When the reaction Si2H6 → SiH2(SiH3)* + H* on dimerized Ge(100)-(2×1) surface saturated with one H atom per dimer atom (1.28 nm² of surface per supercell) is calculated with r²SCAN+rVV10, the d$_{TS}$(Si–Ge) of the bond formed in the reaction is 3.48 Å, the d$_{TS}$(H–Ge) of the bond formed in the reaction is 1.92 Å, the Si–H separation at the saddle point for the bond that breaks is 1.53 Å and the lower bound on the saddle-point imaginary frequency is 131 cm-1.